First-principles data

Formula; Space group; Case; Functional; Remark; Result; measured
Cd2BaK2O4; C2/m; -; GGA-PBEsol; -; electron effective mass 0.44 m_e; -
Ag2Au; C2/m; -; HISS; -; volume 17.6 Å³/atom; -
FeNiSe2; P-4m2; -; r2SCAN+rVV10; "not the ground state; doubtful; without LO-TO splitting"; highest zone-center phonon 286 cm-1; -
Co2Rh3Ca2B4; Fmmm; -; r2SCAN+rVV10; -; volume 12.5 Å³/atom; -
Sn3As2Se6; P-3; -; r²SCAN; -; formation energy -0.23 eV/atom; -
PbSrS2O8; P-3m1; -; HSE; without LO-TO splitting; highest zone-center phonon 1223 cm-1; -
B1 CsI; -; -; GGA-PBEsol; -; "shear modulus (Hill average) 4.45 GPa; Young's modulus (Hill average) 11.63 GPa; elastic constant C11 24.98 GPa; elastic constant C12 2.59 GPa; elastic constant C44 2.13 GPa; highest zone-centre vibration of the computed cell 64.41 cm⁻¹"; "CsI (CsCl type, Pm-3m): shear modulus = 7.3 GPa; CsI (Pm-3m): Young's modulus = 18 GPa"
Mg2GeTe4; I-42m; -; HSE; -; calculated smallest direct gap 2.191 eV; -
L12 Mn3Ge; Pm-3m; -2.4% uniaxial strain parallel to [001]; DFT-LDA; -; magnetic moment 1.67 μB/atom; unstrained Mn3Ge (D0_22, I4/mmm): saturation moment per atom = 0.23 μB (298 K, composition Mn3.4Ge)
ReIr5; Cmmm; +3% biaxial strain in the (001) plane; r²SCAN; -; "longest distance from Ir to its first shell of neighbours 2.924 Å; strain normal to the (001) plane -2.337 %"; -
MoNb3; P4/mmm; -; HSEsol; -; calculated band gap 0.00 eV; -
Hg5MgSe4Te2; P3m1; (0001) plane strained biaxially by +2%; SG4; -; "energy relative to the unstrained cell 5.624 meV/atom; mean in-plane stress, positive in tension 1.476 GPa"; -
ordered AlP0.2Sb0.8; R3m; -; DFT-LDA; -; electron effective mass 0.15 m_e; -
GaCaBa2O; P4/mmm; -; HSE; -; "density of states within about 0.4 eV of the Fermi level 0.374 states/eV per atom; highest zone-centre vibration of the computed cell 392.1 cm⁻¹"; -
In2O2ClBr; Pmm2; -; DD-RSH-CAM; -; calculated band gap 4.65 eV; -
BaInCu2; R3m; -; WC; -; volume 24.1 Å³/atom; -